Calculated properties

Task: estimate the r2SCAN result for Hf2AsP (P63/mmc).
Answer: real part of the dielectric function at 633 nm 2.5 and ε″(633 nm) 16

Task: estimate the r2SCAN result for orthorhombic CrTaB₂ (#38).
Answer: real part of the dielectric function at 633 nm 4.8 and ε″(633 nm) 17

Q: What does r2SCAN give for monoclinic ScCuTlS₃ (#11)?
A: The real part of the dielectric function at 633 nm is 6.8 and the ε″(633 nm) is 1.8.

Q: What does r2SCAN give for orthorhombic AlGa₂Pt₂PdZr₃ (#38)?
A: The real part of the dielectric function at 633 nm is 12 and the ε″(633 nm) is 30.

Task: estimate the r2SCAN result for Pd7AlGe2 (I4/mmm).
Answer: real part of the dielectric function at 633 nm -8.5 and ε″(633 nm) 20

Task: estimate the r2SCAN result for orthorhombic PtPdLa₂Si₄ (#38).
Answer: real part of the dielectric function at 633 nm -0.33 and ε″(633 nm) 16

Q: What does r2SCAN give for tetragonal Sn₂Rh₂Ca (#139)?
A: The real part of the dielectric function at 633 nm is -0.68 and the ε″(633 nm) is 14.

Task: estimate the r2SCAN result for rhombohedral Ga₄Pt₂NiSr (#166).
Answer: real part of the dielectric function at 633 nm -1.2 and ε″(633 nm) 14